DFT results

TASK predicts that a Si vacancy near the SiO2/Si0.75Ge0.25(001) interface (Si0.75Ge0.25 strained to Si) (d = 2.0 Å from interface 2 into Si0.75Ge0.25, NN: 4 Si) (remark: one site in one model; one charge is only metastable; the defect moves or rebonds away from this site; includes a wider rearrangement of the stack; not converged with the cell's size; the same calculation in HSE06 missed its lab check) has a trap energy ET − EV for the 0/-1 transition, with respect to the Si0.75Ge0.25 valence band of 0.91 eV, a trap energy ET − EV for the 0/-2 transition, with respect to the Si0.75Ge0.25 valence band of 0.98 eV and a trap energy ET − EV for the -1/-2 transition, with respect to the Si0.75Ge0.25 valence band of 1.05 eV.
r2SCAN gives interstitially incorporated H close to where the HfO2/SiO2 stack meets a strained Si0.75Ge0.25(001) layer pseudomorphic to Si (depth 0.4 Å in Si0.75Ge0.25 from interface 4 between its lower (001) face and SiO2, coordinated by 2 Si at q = +1, by 1 Si at q = -1) (remark: one site in one model; a metastable level in HSE06; the same calculation in HSE06 missed its lab check) a trap energy ET − EV for the +1/0 transition, with respect to the Si0.75Ge0.25 valence band of 0.44 eV.
HSE06 gives V_Si near the interface of Si0.75Ge0.25 grown pseudomorphically on Si(001) (Δz = 0.7 Å into Si from interface 1, site with coordination 4 (all Si)) (remark: one site in one model; one charge is only metastable; a nearby site is lower; a lower state of another sort isn't counted; this method missed its lab check) a trap energy ET − EV for the +2/+1 transition, with respect to the Si0.75Ge0.25 valence band of -0.22 eV, a trap depth below the Si0.75Ge0.25 conduction band edge, +2/+1 transition of 1.13 eV, an ε(+2/+1) − E_VBM, Si of 0.04 eV, a depth of the (+2/+1) transition level below the Si conduction band edge of 1.08 eV, a trap energy ET − EV for the +1/0 transition, with respect to the Si0.75Ge0.25 valence band of -0.09 eV and a trap depth below the Si0.75Ge0.25 conduction band edge, +1/0 transition of 1.00 eV.